Calculated properties

Formula & System & Method & Remark & ¹⁷⁷Hf A-tensor eigenvalue of smallest magnitude [MHz] & ¹⁷⁷Hf principal hyperfine coupling constant (middle by magnitude) [MHz] & Principal component of A(¹⁷⁷Hf) with the largest absolute value [MHz] \\
\hline
monoclinic HfO$_{2}$ & rhodium interstitial, charge 0, spin 1/2, about C1 symmetry, nucleus: Hf with 7 O at 2.04 to 2.24 Å, 4.05 Å from the atom with the most spin & HSE & hardly checked against measurements for such a metal; this charge is never the stable one; the isotropic part lacks core polarization & 5.25 & 5.37 & 7.70 \\